Calculations on oxygen interstitial near the heterointerface of an amorphous HfO₂ film on amorphous In₂O₃ (a-HfO₂ side, 2.5 Å from interface 1, nearest neighbors 2 Hf and 1 O (q = +2), 3 Hf (q = -2)) with HSE06 (remark: one site in one model; includes a wider rearrangement of the stack; the defect moves or rebonds away from this site; not converged with the cell's size; its depth differs with its charge; this method missed its lab check) yield a thermodynamic charge-state transition energy (+2/-2) measured from the valence band top of amorphous In₂O₃ of 1.01 eV, an E_c − E(+2/-2), amorphous In₂O₃ of 1.02 eV, a thermodynamic charge-state transition energy (+2/-2) measured from the valence band top of amorphous HfO₂ of 1.29 eV and an E_c − E(+2/-2), amorphous HfO₂ of 4.26 eV.